Computed values

Crystal, Symmetry, Functional, Remark, Result
AgScMoO5, #62, DFT-r2SCAN, -, ΔEf -2.25 eV/atom
CuFeScO4, P2/m, r2SCAN+U, -, density ρ 4.79 g/cm3; energy relative to competing phases 61 meV/atom
ZnGe2Sb2, #12, r2SCAN+rVV10, -, K0 56 GPa
NbAl2C3, #143, r2SCAN+rVV10, -, magnetization M 0.05 μ_B/atom
Bi2CrS4, C2/m, r2SCAN+rVV10, -, ΔEf -0.61 eV/atom
Fe6NiRh4Ga, #123, PBEsol+DMFT at 600 K with a fixed double counting, -, "spectral weight on magnetic ions normalised to the total at the poorer edge of the DMFT energy gap, assigned 0 if there is no gap or a broad band sets it 0.00 %; DMFT average long-lived local moment per Fe atom 2.55 μ_B"
ScNi4Be8, I4/mmm, DFT-r2SCAN, -, ΔEf -0.34 eV/atom
Ni3TiO5, #143, r2SCAN+U, -, ΔEf -1.87 eV/atom
rutile-type zirconium(IV) oxide, -, r2SCAN+rVV10, -, magnetization M 0.00 μ_B/atom
Nb2Fe, #136, DFT-PBEsol, -, ΔEf -0.05 eV/atom
LiAgFeNbO5, #31, "a learned potential, on a structure that the potential relaxed and DFT didn't", -, "volume of the MLFF-optimized structure without DFT optimization 11.99 Å3/atom; energy of formation ΔEf from a machine-learned interatomic potential at the geometry optimized with that potential rather than DFT -1.980 eV/atom; ΔE_MLIP vs. competing phases (MLIP-relaxed, not DFT-relaxed) 90 meV/atom"
Nd(CN2)F, #187, r2SCANh, 4f levels left out, theoretical electronic band gap 3.63 eV
Cr2Ru2O11, R32, r2SCAN+U+rVV10, -, highest magnetic moment on any atom 1.05 μ_B; μ_0M_s 0.00 T; min(E_non-FM) − EFM -167 meV per magnetic atom
Ca2MnO3, #160, DFT-r2SCAN, -, highest magnetic moment on any atom 3.72 μ_B; μ_0M_s 0.00 T; min(E_non-FM) − EFM -96.1 meV per magnetic atom
gadolinium digermanate (Gd2Ge2O7), #1, DFT-HSE06, -, theoretical min. direct gap 5.21 eV; theoretical band gap including spin-orbit coupling 5.21 eV
Sr2Nb2O5, I4/mmm, DFT-r2SCAN, the magnetic order is undecided, magnetization M 0.01 μ_B/atom
CoGe7, #123, DFT-r2SCAN, -, density ρ 6.63 g/cm3; energy relative to competing phases 329 meV/atom; cohesion energy 3.68 eV/atom; DOS at EF 0.34 per eV per atom
Ba2SrGe2, #62, DFT-r2SCAN, -, magnetization M 0.00 μ_B/atom
SrAuInO4, #52, DFT-r2SCAN, -, magnetization M 0.00 μ_B/atom
Sc3Al5O12, Ia-3d, DFT-r2SCAN, -, modulus of rigidity 112 GPa; Young's modulus (Y) 282 GPa
Cu2Zn2MnSnO6, #6, r2SCAN+U, -, volume per atom 12.6 Å3/atom
GaSi3N5, #6, DFT-r2SCAN, -, density ρ 3.89 g/cm3; energy relative to competing phases 52 meV/atom; cohesion energy 5.62 eV/atom
Co6RhPt, #123, PBEsol+DMFT at 600 K with a fixed double counting, -, "spectral weight on magnetic ions normalised to the total at the poorer edge of the DMFT energy gap, assigned 0 if there is no gap or a broad band sets it 0.00 %"
YCu3Ge2, #191, DFT-r2SCAN, -, magnetization M 0.00 μ_B/atom